Simulation summary

Compound & Symmetry & System & Method & Remark & Result \\
\hline
m-HfO$_{2}$ & - & C-W pair (CO–WHf), charge +1, spin 1/2, on the O site with 4 Hf at a mean 2.20 Å, about C1 symmetry, nucleus: O with 3 Hf at 2.15 to 2.27 Å, 1 W at 2.20 Å, 1 C at 2.44 Å and 1 O at 2.44 Å, 2.44 Å from the atom with the most spin & r²SCAN on HSE06 geometries & this charge is never the stable one & quadrupole coupling eQVzz/h of ¹⁷O -2.75 MHz; net spin on the atom (in its Voronoi cell) 0.094 electrons \\
cubic Y2O3 & Ia-3 & N on O's site next to Si on Y's site, charge -1, spin 1/2, on the Y site with 6 O at a mean 2.28 Å, about C1 symmetry, nucleus: O with 4 Y at 2.21 to 2.30 Å, 4.17 Å from the atom with the most spin & HSE06 & this charge is never the stable one; the sign means little, as η is near 1 & quadrupole coupling eQVzz/h of ¹⁷O 0.79 MHz; field-gradient asymmetry η 0.93 \\
α-Al2O3 & R-3c & Si on Al's site next to Zn on Al's site, charge -1, spin 1/2, about C1 symmetry, nucleus: O with 1 Si at 1.74 Å and 3 Al at 1.88 to 2.09 Å, 1.74 Å from the atom with the most spin & r²SCAN on HSE06 geometries & this charge is never the stable one; the sign means little, as η is near 1 & quadrupole coupling eQVzz/h of ¹⁷O -2.84 MHz \\
monoclinic ZrO$_{2}$ & - & substitutional Ga impurity at the Zr site (GaZr), charge +1, spin 1, about C1 symmetry, nucleus: O with 1 Ga at 1.98 Å and 3 Zr at 2.24 to 2.41 Å, 2.86 Å from the atom with the most spin & r²SCAN on HSE06 geometries & a lower, rearranged state exists & quadrupole coupling eQVzz/h of ¹⁷O -2.66 MHz; net spin on the atom (in its Voronoi cell) 0.064 electrons \\
rutile SnO$_{2}$ & P4$_{2}$/mnm & substitutional Cd impurity at the Sn site (CdSn), charge -1, spin 1/2, about C2h symmetry, nucleus: O with 2 Sn at 2.01 Å and 1 Cd at 2.16 Å, 3.05 Å from the atom with the most spin, mean of 2 alike & r²SCAN on HSE06 geometries & - & quadrupole coupling eQVzz/h of ¹⁷O 6.56 MHz; net spin on the atom (in its Voronoi cell) 0.083 electrons \\
α-quartz SiO2 & P3221 & Hf on Si's site next to Sn on Si's site, charge -1, spin 1/2, about C1 symmetry, nucleus: O with 1 Hf at 1.87 Å and 1 Sn at 1.99 Å, 1.99 Å from the atom with the most spin & r²SCAN on HSE06 geometries & a lower, rearranged state exists & quadrupole coupling eQVzz/h of ¹⁷O -2.76 MHz; net spin on the atom (in its Voronoi cell) 0.011 electrons \\
HfZrO4 & Pc & La on Zr's site next to Ta on Hf's site, polar orthorhombic phase, Hf and Zr in alternate (001) planes, charge -1, spin 1/2, about C1 symmetry, nucleus: O with 1 Hf at 2.07 Å, 2 Zr at 2.19 to 2.20 Å and 1 Ta at 2.30 Å, 2.3 Å from the atom with the most spin & PBEsol on HSE06 geometries & the sign means little, as η is near 1 & quadrupole coupling eQVzz/h of ¹⁷O 1.01 MHz \\
β-Ga2O3 & C2/m & Ca on Ga's site next to N on O's site, charge +3, spin 1/2, on the O site with 3 Ga at a mean 1.91 Å and the Ga site with 6 O at a mean 2.00 Å, about C1 symmetry, nucleus: O with 1 N at 1.36 Å and 2 Ga at 2.02 to 2.15 Å, 1.36 Å from the atom with the most spin & DD-PBE0 on HSE06 geometries & the sign means little, as η is near 1 & quadrupole coupling eQVzz/h of ¹⁷O -12.2 MHz \\
MgO & - & Al-Sc pair (AlMg–ScMg), charge +1, spin 1/2, about C2v symmetry, nucleus: O with 1 Al at 1.93 Å, 4 Mg at 2.05 to 2.35 Å and 1 Sc at 2.20 Å, 2.2 Å from the atom with the most spin, mean of 2 alike & r²SCAN on HSE06 geometries & - & quadrupole coupling eQVzz/h of ¹⁷O -1.32 MHz; net spin on the atom (in its Voronoi cell) 0.033 electrons \\
alpha-quartz GeO$_{2}$ & P3$_{1}$21 & Hf-P pair (HfGe–PGe), charge 0, spin 1/2, about C1 symmetry, nucleus: O with 2 Ge at 1.73 to 1.79 Å, 1.79 Å from the atom with the most spin, the lower in isotropic coupling's size of 2 such & r²SCAN on HSE06 geometries & this charge is never the stable one & quadrupole coupling eQVzz/h of ¹⁷O -6.39 MHz; net spin on the atom (in its Voronoi cell) 0.116 electrons \\
bixbyite In2O3 & Ia-3 & Hf on In's site next to a vacancy of In, charge -1, spin 1/2, on the In site with 6 O at a mean 2.18 Å and the In site with 6 O at a mean 2.19 Å, about C1 symmetry, nucleus: O with 4 In at 2.16 to 2.22 Å, 2.66 Å from the atom with the most spin & DD-PBE0 on HSE06 geometries & this charge is never the stable one; the sign means little, as η is near 1 & quadrupole coupling eQVzz/h of ¹⁷O -1.37 MHz \\
h-BN & P6$_{3}$/mmc & O-O pair (ON–ON), at the measured lattice, charge -1, spin 1/2, about C1 symmetry, nucleus: O with 2 B at 1.37 Å, part of the defect, 2.56 Å from the atom with the most spin & HSE06 & the sign means little, as η is near 1 & quadrupole coupling eQVzz/h of ¹⁷O -5.45 MHz; field-gradient asymmetry η 0.93 \\
A-type La$_{2}$O$_{3}$ & - & Ge-Ge pair (GeLa–GeLa), charge -1, spin 1/2, about C1 symmetry, nucleus: O with 1 Ge at 1.78 Å and 2 La at 2.42 to 2.59 Å, 1.78 Å from the atom with the most spin & r²SCAN on HSE06 geometries & this charge is never the stable one & quadrupole coupling eQVzz/h of ¹⁷O -5.11 MHz; net spin on the atom (in its Voronoi cell) 0.107 electrons \\
rutile (TiO$_{2}$) & - & substitutional Tc impurity at the Ti site (TcTi), charge -1, spin 1, about D2h symmetry, nucleus: O with 2 Ti at 1.87 to 1.94 Å and 1 Tc at 2.05 Å, 2.05 Å from the atom with the most spin, mean of 4 alike & r²SCAN on HSE06 geometries & - & quadrupole coupling eQVzz/h of ¹⁷O -2.57 MHz; net spin on the atom (in its Voronoi cell) 0.042 electrons \\
ZnO & - & Na-vacancy pair (NaZn–VO), charge 0, spin 1/2, about Cs symmetry, nucleus: O with 4 Zn at 1.93 to 2.01 Å, 4.6 Å from the atom with the most spin & r²SCAN on HSE06 geometries & this charge is never the stable one & quadrupole coupling eQVzz/h of ¹⁷O -1.01 MHz; net spin on the atom (in its Voronoi cell) 0.023 electrons \\